Formula, Space group, Functional, Formation energy per atom [eV atom⁻¹]
LuPaRh2, "P21/m, no. 11", DFT-r2SCAN, -0.93